Computed values

Ge-doped rutile TiO2 (1 Ge replacing Ti in 8 formula units) ((110) film at -2% biaxial strain, space group C2/m, the ideal rutile cell's axes a ≤ b, single domain at 0 K and fixed strain) was studied in r2SCAN+rVV10 with PBEsol's Born charges and ε∞ (remark: this method missed its lab check; for one orientation of the dopants; undoped rutile TiO2 comes out much too soft), where its lowest principal static dielectric constant equals 43.9, its median eigenvalue of the static permittivity tensor ε_s equals 60.2 and its highest principal value of the static permittivity tensor equals 74.2. Within r2SCAN+rVV10, one Pb atom adsorbed on suspended graphene with an SW(55-77) defect (at the transition state for passing through) is found to have an out-of-plane distance from the centre plane of the sheet of 0.18 Å, a Bader effective charge of Pb, positive for electron loss of 1.21 e, a local magnetic moment on the Pb atom from Hirshfeld partitioning of 0.00 μ_B, a total spin moment of the cell of 0 μ_B, a r_min(Pb–C) of 1.98 Å and a distortion energy of the sheet of 9.41 eV. Within HSE06 on r2SCAN geometries, an O atom (bonded to 3 In and 1 Zn; 3.28 Å from the defect) at interstitial H (charge +1; as a hydroxyl; nearest metals In at 2.6 Å, Zn at 2.6 Å, In at 2.7 Å, In at 3.1 Å and In at 3.2 Å) in amorphous In-Zn oxide (In:Zn = 2:1) (remark: such values missed their lab check; a learned potential made the glass; includes a lasting rearrangement of the glass) is found to have an electric quadrupole coupling constant C_Q of the O-17 nucleus of 3.55 MHz. Within HSE06 at r2SCAN's lattice, the C_i-Ti_Si associate in 4H-SiC (4H polytype, charge +2, Cs symmetry) is found to have a C-C bond distance at the defect site of 1.266 Å. Mo((CH3)3CN)2(N(CH3)2)2 adsorbed on Mo(321) was studied in rev-vdW-DF2 (remark: this method missed its lab check on binding energies; some starts fell apart, so it may be short-lived), where its free energy of adsorption with harmonic vibrational contributions at 200 °C and 10 Pa equals -2.81 eV, its free energy of adsorption with harmonic vibrational contributions at 300 °C and 10 Pa equals -2.42 eV and its free energy of adsorption with harmonic vibrational contributions at 400 °C and 10 Pa equals -2.04 eV. The reaction Si-N + NH3 → Si-NH2 + H-N of one molecule with one Si-N bond in SiOCN glass (H atomic fraction 11%, model stoichiometry Si40O40N18C10H14) (mean over 3 typical bonds) was studied in rev-vdW-DF2 on r2SCAN+rVV10 geometries (remark: the same calculation in r2SCAN+rVV10 missed its lab check on reaction energies; the glass is a bond-switching model; at some sites the attacked bond doesn't fully break), where its E(product) − E(empty glass) − E(free molecule) equals 1.50 eV. Within GGA-PBEsol, the band of the O-H stretch of hydrogen-bonded OH bonded to two Hf (the lower in wavenumber of 2 such; one mode per cell) on amorphous HfO2 surface model (OH coverage = 6.7 nm⁻²) (1.2 nm² cell) (remark: not checked against measurements; one small patch, and a learned potential made the glass) is found to have an IR band intensity per simulation cell (electric field along the surface normal) of 250 km/mol. the gas-phase dissociation GeMe3(OiPr) → GeMe2(OiPr) + CH3 was studied in PBE0-D3(BJ)//ωB97X-D3(BJ) (remark: not checked against measurements), where its 0 K bond dissociation energy equals 3.30 eV. Within LAK on r2SCAN geometries, an O atom (bonded to 2 In and 2 Zn; 3.79 Å from the defect) at interstitial H (charge +1; as a hydroxyl; nearest metals In at 2.5 Å, Zn at 2.5 Å, Zn at 2.5 Å, Ga at 2.9 Å and In at 3.2 Å) in amorphous 1:1:2 indium-gallium-zinc oxide (remark: such values missed their lab check; a learned potential made the glass) is found to have an electric quadrupole coupling constant C_Q of the O-17 nucleus of 2.29 MHz. the AbA BcB stacking state of parallel-aligned bilayer H-MoTe2 (under a vertical pressure of 2 GPa, sites lettered from the bottom, anions in capitals) was studied in rev-vdW-DF2 (remark: not checked against measurements; sensitive to the choice of valence shells), where its vertical distance between the nearest atomic planes of adjacent layers equals 3.195 Å. SiHI* → SiI* + H* on Ni/Si-terminated NiSi(111) was studied in RPBE//rev-vdW-DF2 (remark: the saddle has no imaginary mode on a rigid slab), where its forward activation barrier from the adsorbed reactant equals 0.45 eV. SrCu in #194 (r2SCAN structure) was studied in r2SCAN + Boltzmann transport with a constant mean free path (remark: this method missed its lab check; without dispersion, so weakly bound layers or chains may lie too far apart; the bands' parts of the mean Hall coefficient nearly cancel, so unequal scattering could change even its sign), where its Hall carrier density at 295 K from the absolute value of the average Hall coefficient equals 3.41 ×10²² cm⁻³ and its 295 K Hall mobility per nm of MFP equals 0.926 cm²/Vs. Within scalar-relativistic MP2, an isolated pair of neutral Ne and As atoms (lowest electronic state found, relative to the separate atoms) (remark: not checked against measurements) is found to have a pair potential V(r) at r = 1 Å of 51.64 eV, a pair potential V(r) at r = 1.1 Å of 32.22 eV, a pair potential V(r) at r = 1.2 Å of 20.76 eV, a pair potential V(r) at r = 1.3 Å of 13.87 eV, a pair potential V(r) at r = 1.4 Å of 9.630 eV and a pair potential V(r) at r = 1.5 Å of 6.971 eV. Within B3LYP-D4/C-PCM with no outer waters, [Hg(C5H7O2)(H2O)]⁺ in aqueous solution (linear, singlet, ligand bound by 1 C; ligand, in any protonation state: acetylacetonate) is found to have an O-H bond distance (most positive H) of 0.976 Å, a ZPVE of 355.3 kJ mol⁻¹ and a coordination number of the Hg center of 2. Within GGA-PBEsol, bixbyite In2O3 in #206 is found to have a minimum principal value of the onsite force-constant tensor Φ_ii of the oxygen atom of 8.4 eV/Å², a middle eigenvalue of the on-site force-constant matrix of O of 9.3 eV/Å² and an on-site spring constant k_max of oxygen in the direction of greatest stiffness of 15.6 eV/Å². The reaction O-H* + Ru(EtCp)2 → O-Ru(EtCp)* + EtCpH (Ru(EtCp)2 = bis(ethylcyclopentadienyl)ruthenium) at a full inhibitor layer of acetic acid (bound by AcOH + OH* → C2H3O2* + H2O; 0.7 per nm²) on methylated a-SiO2 representing SiOCH, with surface densities of 2.8 nm⁻² for Si-CH3 and 1.4 nm⁻² for OH (1.45 nm² cell, gas at 10 Pa) was studied in transition-state theory on HSE06-D3(BJ)//r2SCAN+rVV10 (remark: not checked against measurements; one patch of a glass that a learned potential made; the slab may have a lower form; with estimated vibrations), where its lg(r_net / s⁻¹) per site, competing pathways excluded, T = 150 °C equals -24.9, its lg(r_net / s⁻¹) per site, competing pathways excluded, T = 250 °C equals -19.4 and its lg(r_net / s⁻¹) per site, competing pathways excluded, T = 350 °C equals -15.8.